Simulation summary

wurtzite gallium(III) arsenide (space group P63mc), under an applied pressure of 2 GPa
functional: r²SCAN
minimum optical phonon frequency ω_min at the Γ point (imaginary modes negative): 58.24 cm⁻¹